trigonal Ge2Y2S5 in P-3m1, same cell size and shape as Ge2Bi2S5
functional: r2SCAN+rVV10
calculated smallest direct gap: 1.127 eV

trigonal HgGeS in P3m1, -1.2% (0001) biaxial strain
functional: optB86b-vdW
energy relative to the unstrained cell: 1.350 meV/atom
mean in-plane stress, positive in tension: -0.699 GPa

tetragonal Ru2SrGeAs in I4mm
functional: HSE06
bulk modulus: 90 GPa

GaAl3AsBi3 in P3m1
functional: HSE06
formation energy: -0.09 eV/atom

rhombohedral NiLa in R-3m
functional: HSE06
density of states within about 0.2 eV of the Fermi level: 0.824 states/eV per atom
mean Fermi velocity: 3.467 10⁵ m/s

cubic PbSc3 in Pm-3m
functional: PET-OMat-S (machine-learned potential)
volume: 23.8 Å³/atom

orthorhombic Zr2CN in Pmmn
functional: LDA
density of states within about 0.2 eV of the Fermi level: 0.215 states/eV per atom

cubic MoBaO3, -2% strain applied along the [111] axis
functional: r2SCAN
lattice constant a: 4.028 Å
density: 7.149 g/cm³
mean distance to the nearest neighbour: 2.176 Å
shortest distance from Mo to its first shell of neighbours: 2.014 Å
longest distance from Mo to its first shell of neighbours: 2.014 Å
mean transverse strain: 0.599 %
measured: unstrained MoBaO3 (cubic perovskite, Pm-3m): a = 4.04 Å, density = 7.08 g/cm³ (theoretical density)

monoclinic WMo2Cr3B6 in C2, same cell size and shape as Ta3Mo2WB6
functional: rev-vdW-DF2
density of states within about 0.4 eV of the Fermi level: 0.799 states/eV per atom

rhombohedral Al4TiIr2 in R-3m
functional: PET-OMAD-S (machine-learned potential)
formation energy: -0.77 eV/atom

monoclinic Pt3Ir6ZrHf2 in C2/m
functional: PET-OMat-S (machine-learned potential)
lowest optical phonon at the zone centre (negative if imaginary): 84.41 cm⁻¹

D022 Ni3Nb, -1% strain applied along the [001] axis
functional: HSE06
remark: without LO-TO splitting
highest zone-center phonon frequency: 251 cm-1

trigonal Tl2O in P-3m1, same cell size and shape as Cs2O
functional: PBE0
calculated band gap: 1.68 eV

trigonal ordered Mg0.5Zn0.5S in P3m1, at 2 GPa
functional: PBEsol
remark: without LO-TO splitting
highest zone-center phonon frequency: 379 cm-1

monoclinic BClBrI in P21/m, at 1 GPa
functional: LDA
remark: without LO-TO splitting
highest zone-center phonon frequency: 885 cm-1

monoclinic Ta2O5 in C2/m, -1% (100) biaxial strain
functional: r2SCAN
remark: without LO-TO splitting
highest zone-center phonon frequency: 1017 cm-1

tetragonal AlGa2Ti in I4/mmm
functional: PET-OMat-S (machine-learned potential)
elastic constant C44: 69.45 GPa
Poisson's ratio (Hill average): 0.206
longitudinal speed of sound in a polycrystal: 5.727 km/s
transverse speed of sound in a polycrystal: 3.484 km/s
elastic Debye temperature: 457.3 K

tetragonal GaPt2Sr2Ge in P4mm
functional: PBEsol
elastic constant C33: 62.54 GPa
elastic constant C44: 24.01 GPa
Poisson's ratio (Hill average): 0.322
longitudinal speed of sound in a polycrystal: 2.888 km/s
transverse speed of sound in a polycrystal: 1.480 km/s
elastic Debye temperature: 172.5 K

Li4RaSb2 in R-3m, -0.5% biaxial strain in the (0001) plane
functional: PET-MAD-S 1.6 (machine-learned potential)
energy relative to the unstrained cell: 0.289 meV/atom
mean in-plane stress, positive in tension: -0.356 GPa

orthorhombic Sn2OFBr in Cmme, [010]–[001] shear strain: +5.4%
functional: PBEsol
remark: without LO-TO splitting
highest zone-center phonon frequency: 417 cm-1

cubic InIrTiMg in F-43m
functional: r2SCAN
bulk modulus: 148 GPa

triclinic GaSbSSe3 in P1
functional: PBEsol
formation energy: -0.22 eV/atom

rhombohedral In4Cu3 in R-3m
functional: HSE06
remark: doubtful: it includes the strain energy of another functional's geometry
formation energy: 0.01 eV/atom

Ta2WN3 in Cm
functional: r2SCAN+SOC
formation energy: -0.94 eV/atom

monoclinic TaScBa2O6 in C2/m
functional: r2SCAN
formation energy: -3.54 eV/atom

orthorhombic CoYC2 in Amm2
functional: SCAN+rVV10
density of states within about 0.2 eV of the Fermi level: 0.355 states/eV per atom
mean Fermi velocity: 2.315 10⁵ m/s

orthorhombic AlGaLiSc in Pmmm
functional: HSE06
volume: 17.3 Å³/atom

cubic NbHf3C4 in Pm-3m
functional: PBEsol
volume: 11.9 Å³/atom

Ti3AuN in Pm-3m
functional: HSE06
remark: doubtful: the cells may be in different spin or electronic states, so their differences needn't come from the stated change
lowest optical phonon at the zone centre (negative if imaginary): 135.3 cm⁻¹

trigonal KCs2Br3 in P-3m1
functional: MS0
calculated band gap: 5.06 eV

TiSiC2 in R3m, at 6 GPa
functional: PBEsol
lattice constant a: 3.138 Å
lattice constant c: 15.84 Å
density: 3.688 g/cm³
mean distance to the nearest neighbour: 1.909 Å
shortest distance from Si to its first shell of neighbours: 1.882 Å
longest distance from Si to its first shell of neighbours: 1.899 Å

trigonal SnHf2O6 in P-31m
functional: SevenNet-l3i5 (machine-learned potential)
highest zone-centre vibration of the computed cell: 699.2 cm⁻¹